Q: What does DFT-PBEsol give for a neutral P-site vacancy (site 3 of 3) in ordered Ga0.75Al0.25P0.75As0.25 in R3m, rhombohedral (32-atom cell) (remark: doubtful)?
A: The net μ_spin per cell is 0.096 μ_B and the largest single-site spin moment (m_max) is 0.009 μ_B.

Task: estimate the DFT-PBEsol result for La4Hf3ZrO14 in R-3m (remark: doubtful: it includes the strain energy of another functional's geometry).
Answer: E_mix (ref. La2Zr2O7 and La2Hf2O7, both Fd-3m) 0.138 meV per atom

Q: What does DFT-PBE give for Sr4Sn2BiSbP4 in I4mm, tetragonal?
A: The crystal density is 4.884 g/cc, the average nearest-neighbor distance is 2.693 angstrom, the lattice parameter a is 6.266 angstrom, the cell length c is 18.05 angstrom, the mean nearest-neighbour distance of Bi is 2.574 angstrom and the mean nearest-neighbour distance of Sb is 2.482 angstrom.

Task: estimate the PBE+D3(BJ) result for a neutral Se-site vacancy in MoSSe in P-3m1, trigonal (24-atom cell, from the pure elements).
Answer: formation energy 2.8 eV

Q: What does DFT-PBEsol give for a film, in (110) orientation, of RuAl (ruthenium monoaluminide) (about 8 Å thick)?
A: The workfunction is 4.8 eV.

Task: estimate the DFT (LDA) result for the (110) surface plane of tetragonal tungsten silicide (13.6 Å film).
Answer: mean density of states in a window of roughly ±0.2 eV centred on EF 0.430 states/eV per atom

Q: What does DFT-PBEsol give for a (11-20) film of SrLa (about 12 Å thick, with Ba for the outermost Sr)?
A: The workfunction is 2.3 eV.

Task: estimate the PBE+D3(BJ) result for a 2D form of HfTeS2 in P2_1/m, monoclinic (2 layers).
Answer: mean density of states in a window of roughly ±0.2 eV centred on EF 0.136 states/eV per atom

Q: What does DFT-PBE give for Ti2CN in P4/mmm, tetragonal?
A: The V/N is 10 Å³ per atom.

Task: estimate the DFT (LDA) result for a neutral In-on-Al antisite in InGa2AlP4 in Amm2 (32-atom cell, from the pure elements) (remark: doubtful: it includes the strain energy of another functional's geometry).
Answer: formation energy 0.7 eV

Q: What does WC give for the (010) surface plane of cobalt nickel silicide (CoNiSi2) in Pmn2_1, orthorhombic (10.3 Å film)?
A: The surface formation energy is 3.0 J/m2.

Task: estimate the HSEsol result for tetragonal bismuth(III) oxyiodide in P4/nmm, tetragonal.
Answer: calculated energy gap 2.2 eV
When it is measured, the band gap is 1.89 eV (298 K, indirect, optical absorption).

Q: What does AM05 give for the (110) surface plane of rutile germanium(IV) oxide (6.3 Å film) (remark: doubtful: it includes the strain energy of another functional's geometry)?
A: The surface formation energy is 0.7 J/m2.

Q: What does DFT-r2SCAN give for the (001) surface plane of B33 ZrNi (6.1 Å film)?
A: The workfunction is 3.8 eV.

Q: What does RPBE give for a substitutional Mn impurity at the Fe site in iron cobalt nickel boride (FeCoNi2B4) in Pm, monoclinic (1 in 4) (remark: doubtful: it includes the strain energy of another functional's geometry)?
A: The substitution energy E_sub is -0.2 eV.

Q: What does LAK give for a neutral Se vacancy (site 3 of 3) in Ta2W2S5Se3 in Cm (24-atom cell)?
A: The mean density of states in a window of roughly ±0.4 eV centred on EF is 0.292 states/eV per atom.